Simulation summary

gaseous ScCl2(NEtMe), name: dichloro(ethylmethylamido)scandium by binary-encounter-Bethe (BEB) theory on Hartree-Fock orbitals with an ωB97M-V threshold (remark: not checked against measurements; Hartree-Fock's electronic state may differ from DFT's) => electron-impact total ionization cross section (TICS) at 70 eV 19.4 Å², electron-impact total ionization cross section (TICS) at 100 eV 18.9 Å², electron-impact total ionization cross section (TICS) at 200 eV 15.0 Å², electron-impact total ionization cross section (TICS) at 500 eV 8.75 Å², electron-impact total ionization cross section (TICS) at 1000 eV 5.30 Å²